{"formula": "amorphous In-Ga-Zn-O (In:Ga:Zn = 2:1:2)", "case": "Zn atom (bonded to 4 O; 3.10 Å from the defect) at an O vacancy (charge +2; the missing O was bonded to 2 In and 1 Zn; nearest metals In at 2.3 Å, In at 2.4 Å, Zn at 2.8 Å, In at 2.8 Å and In at 3.1 Å)", "xc": "DFT-r2SCAN", "remark": "not checked against measurements; a learned potential made the glass; without the cell's charged background, about 0.2 eV higher per unit of positive charge; with the core hole its sign may differ", "initial-state Zn 1s binding energy relative to the average for zinc in the defect-free film [eV]": 0.13, "initial-state Zn 1s core-level binding energy shift relative to the same atom in the defect-free structure [eV]": 0.15}
{"formula": "Rh2Si", "sg": "Pnma, no. 62", "case": "Si excess of 0.2 at.%", "xc": "PBEsol + dilute-defect thermodynamics", "remark": "the same calculation in r2SCAN missed its lab check on diffusion in compounds", "apparent activation energy of b-axis diffusion at 300 °C, Rh vacancy mechanism, formation plus migration [eV]": 1.68, "effective activation energy for diffusion along b via the Si antisite-vacancy pair at 300 °C (formation + migration) [eV]": 1.47, "sum of effective formation and migration energies for Rh interstitial diffusion along b at 300 °C [eV]": 5.50, "sum of effective formation and migration energies for Si interstitial diffusion along b at 300 °C [eV]": 2.61}
{"formula": "clean Pd(110)", "case": "recoil ejection of Pd from the surface, primary knock-on atom: outermost Pd with 7 Pd–Pd bonds to the surface, 5.061 eV along the outward normal, 0.86 nm² simulation cell, 0 K, one trajectory", "xc": "r2SCAN molecular dynamics", "E_kin,⊥ of the Pd atom at 17.2 fs [eV]": 4.54, "E_kin,⊥ of the Pd atom at 36.91 fs [eV]": 3.58, "E_kin,⊥ of the Pd atom at 59.46 fs [eV]": 2.63, "E_kin,⊥ of the Pd atom at 81.36 fs [eV]": 1.92, "E_kin,⊥ of the Pd atom at 113 fs [eV]": 1.25, "E_kin,⊥ of the Pd atom at 148.98 fs [eV]": 0.81}
{"formula": "thermal ALD of Ru on Ru(0001) using Ru(TMM)(p-cymene) followed by N2O", "case": "doses: 10 Pa for 2 s then 100 Pa for 10 s, with 5 s purges, cymene: p-cymene, tmm: trimethylenemethane", "xc": "a mean-field microkinetic model on rev-vdW-DF2 (worse than guessing on published processes)", "remark": "this model missed its lab check; the model has no sink for the precursor's carbon, so any that stays limits growth; rests on which adsorbates are assumed to crowd each other; the precursor may go on decomposing, so the real window may end far lower; the film may be impure", "bottom of the ALD process temperature window, scan of 50–400 °C [°C]": 325}
{"formula": "one Si atom filling a single Al vacancy 2.1 Å beneath the Al/Co-terminated (110) facet of CoAl", "xc": "rev-vdW-DF2", "remark": "this method missed its lab check on pure metals", "Si_Al defect formation energy with chemical potentials from solid Si and solid Al [eV]": -0.31, "seg. energy (ref. like site at depth 4.1 Å, negative favors this site) [eV]": -0.24}
{"formula": "2×1-reconstructed (100) face of germanium with one hydrogen atom chemisorbed on every dimer atom", "case": "band of the torsion of CH3 bonded to N (4 modes per cell) at the reacting site after the step Ge-H* + Hf(NEtMe)4 → Ge-Hf(NEtMe)3* + HNEtMe, 1.3 nm² supercell", "xc": "rev-vdW-DF2", "remark": "the product may have lower forms", "ω_harm (intensity-weighted mean) [cm^-1]": 290}
{"formula": "InP", "sg": "F-43m, no. 216", "case": "under uniaxial strain perpendicular to (100), in-plane lattice parameters fixed", "xc": "RPBE", "remark": "not checked against measurements", "ideal strength with lateral strains fixed at zero (first peak in true stress) [GPa]": 15.2, "nominal tensile strain at the stress maximum [%]": 36}
{"formula": "atomic O adsorbed on bare NiO(100)", "case": "coverage 0.73 per nm²", "xc": "RPBE-D3//r2SCAN+rVV10", "remark": "not checked against measurements; no Hubbard U", "adsorption energy, defined as E(adsorbate/surface) − E(surface) − E(free adsorbate) [eV]": -2.79, "adsorption energy relative to ½ O2 [eV]": 0.10}
{"formula": "Ir(CH3CH(CH2)CH3)(CO)3(ad) → Ir(CO)3(ad) + CH3CH(CH2)CH3(ad) on IrAl(110) (Al/Ir termination)", "xc": "rev-vdW-DF2", "remark": "this method missed its lab check; a lower path, on which other bonds change too, may exist", "activation energy (Ea) relative to the adsorbed reactant state [eV]": 1.37}
{"formula": "wurtzite AlN with Si on 18.8% of the cation sites and compensating vacancies on 6.25% of the cation sites", "case": "stress-free, one quasi-random Al36Si9N48 cell, lowest unconstrained path found for polarization reversal in 48 formula units", "xc": "HSE06 on r2SCAN+rVV10 geometries", "computed bandgap energy (at the transition state) [eV]": 4.42}
{"formula": "Al3V", "sg": "I4/mmm, no. 139", "case": "TiAl3-type (D0_22), 0.2 at.% Al-rich", "xc": "PBEsol + transition-state theory with r2SCAN vibrations", "remark": "the same calculation in r2SCAN missed its lab check on diffusion in compounds; a lower path may exist", "in-plane (basal) diffusion activation energy Q of V at 300 °C (net atomic transport, not tracer) [eV]": 3.70, "log10[D_V (cm² s⁻¹)] for net mass transport, not tracer diffusion, at 100 °C, ⊥ c": -51.8, "log10[D_V (cm² s⁻¹)] for net mass transport, not tracer diffusion, at 300 °C, ⊥ c": -34.3, "log10[D_V (cm² s⁻¹)] for net mass transport, not tracer diffusion, at 400 °C, ⊥ c": -29.5}
{"formula": "an O vacancy holding one H in amorphous In-Ga-Zn oxide (In:Ga:Zn = 1:3:6)", "case": "mean over sites, Fermi level at the conduction band minimum, against ½O2 and ½H2", "xc": "HSE06 (relaxed in HSE06)", "remark": "a learned potential made the glass; not checked against measurements; some of its traps are shallow in r2SCAN, and may ionise in a larger cell", "formation energy in charge state -1 [eV]": 4.32}
{"formula": "bilayer of WSSe (S-W-Se from the bottom) on MoSSe (Se-Mo-S from the bottom) in AbA AcA stacking", "case": "sites labeled bottom to top, uppercase for anions and lowercase for cations, strained to the same lattice parameter", "xc": "HSE06-D3(BJ) on r2SCAN+rVV10 geometries", "remark": "not checked against measurements; sensitive to the layer spacing, which this method didn't relax", "energy difference ΔE with respect to the AbA BaB stacking order [meV per unit cell]": 117.96}
{"formula": "HfO2:Ce (Pca2₁, Ce on 6.25% of cation sites)", "case": "epitaxially strained to the (111) plane of the polar phase at 0% biaxial strain, in its own lowest-energy orientation, single Hf30Ce2O64 SQS", "xc": "DFT-r2SCAN", "remark": "not checked against measurements", "total energy relative to the ferroelectric orthorhombic (Pca2_1) film [meV per formula unit]": 0.0}
{"formula": "gaseous Ru(CO)3(N2)⁺", "case": "doublet, cation of: tricarbonyl(dinitrogen)ruthenium", "xc": "ωB97X-D3(BJ)", "E_ZPE [eV]": 0.908}
{"formula": "MoI4(ads) on Mo(321)", "xc": "rev-vdW-DF2", "remark": "some starts fell apart, so it may be short-lived", "nearest-neighbour distance from adsorbate Mo to surface Mo [Å]": 2.46, "d_min(I–Mo), adsorbate I to surface Mo [Å]": 2.80, "longest molybdenum-iodine bond length in the adsorbate [Å]": 2.92}